When ScPdP (P-62m) is calculated with vdW-DF-C09, the volume is 15.6 Å³ per atom.
We ran HSE06 on InB4N4P (R3m) and found that its energy of formation is -0.14 eV per atom.
We ran r²SCAN on HfZrRe4 (F-43m) and found that its density is 16.29 g/cm³, its mean distance to the nearest neighbour is 2.785 Å, its lattice constant a is 7.451 Å and its mean distance from the Re site to its 6 nearest neighbours is 2.634 Å.
When AuBiO2 (C2/m) is calculated with r²SCAN (remark: doubtful), the hole mass (harmonic mean over directions) is 1.570 m_e.
When Tl2PdCl3Br (Amm2) is calculated with PBEsol, the volume is 30.3 Å³ per atom.
When W2IrAg (Pmmm) is calculated with PBEsol, the density of states within about 0.2 eV of the Fermi level is 0.536 states/eV per atom, the mean Fermi velocity is 4.679 10⁵ m/s, the shear modulus (Hill average) is 137.9 GPa, the Young's modulus (Hill average) is 356.1 GPa, the Drude plasma energy (mean over directions) is 5.548 eV and the resistivity times mean free path, ρλ (mean over directions) is 10.14 10⁻¹⁶ Ω m².
We ran PBEsol on NaLiAu2F8 (C2/m) and found that its shear modulus (Hill average) is 9.31 GPa, its Young's modulus (Hill average) is 25.20 GPa, its highest zone-centre vibration of the computed cell is 596.6 cm⁻¹, its Poisson's ratio (Hill average) is 0.352, its longitudinal speed of sound in a polycrystal is 2.723 km/s and its transverse speed of sound in a polycrystal is 1.300 km/s.
When KRb3Sr4Bi4 (I4mm) (under biaxial strain of +3.6% in the (001) plane, other dimensions fixed) is calculated with SevenNet-0+D3(BJ) (machine-learned potential) (remark: doubtful: it relaxed to a cell whose proportions differ from the given one's by over 8%; without LO-TO splitting), the top optical phonon is 104 cm⁻¹.
When CdPb3Se2STe (Cm) is calculated with PET-OMAD-S (machine-learned potential), the lowest optical phonon at the zone centre (negative if imaginary) is 29.82 cm⁻¹.
When LaIrSiN (P4/nmm) is calculated with optB88-vdW, the computed band gap is 0.00 eV.
We ran r²SCAN on LaLu2In (P4/mmm) and found that its energy of formation is -0.27 eV per atom.
When LiLa2AuO2Te2 (P-4m2) is calculated with PBEsol, the elastic Debye temperature is 247.7 K.
When Mg4IrPtIn2 (P-6m2) is calculated with PET-OMat-S (machine-learned potential), the lowest optical phonon at the zone centre (negative if imaginary) is 52.75 cm⁻¹.
We ran r²SCAN on TaNb2Mo5 (I4/mmm) (biaxially strained by -1.5% in the (001) plane) and found that its lowest optical phonon at the zone centre (negative if imaginary) is 132.6 cm⁻¹.
When CdSiN2 (I-42d) is calculated with LDA, the energy of formation is -0.83 eV per atom.
When Zr3MnO (Pm-3m) (-3% uniaxial strain along [110]) is calculated with BEEF-vdW, the lowest optical phonon at the zone centre (negative if imaginary) is 122.2 cm⁻¹.